HSE06 hybrid DFT predicts that CdO3Zn2 (I-4m2) has a calculated direct band gap of 1.700 eV.
HLE16 gives the copper(III) oxide (010) surface (Fdd2) (slab thickness = 11.9 Å) (remark: doubtful: the gap is so narrow that the bands may be crossed or inverted) a calculated direct band gap of 0.195 eV.
HISS predicts that the CdK2S4Sn (100) surface (I-4) (slab thickness = 7.2 Å) has a calculated direct band gap of 3.429 eV.
DFT (PBEsol) gives the (100) surface of Cd5S2Se3 (Imm2) (6.3 Å film) a calculated direct band gap of 1.559 eV.
HSE03 gives the As2BaLi2 (100) surface (I4/mmm) (slab thickness = 6.7 Å) a calculated direct band gap of 0.608 eV.
As measured, bulk ZnTe (zinc blende, F-43m) has a band gap of 2.25 eV. r2SCAN meta-GGA predicts that the zinc telluride (110) surface (F-43m) (slab thickness = 17.1 Å) has a calculated direct band gap of 2.053 eV.
HSE12+SOC predicts that the (010) surface of SrHOI (Pnma) (6.3 Å film) has a calculated direct band gap of 4.262 eV.
HSE06 hybrid DFT gives the (010) surface of Cs3NaTe4 (Immm) (6.5 Å film) a calculated direct band gap of 1.830 eV.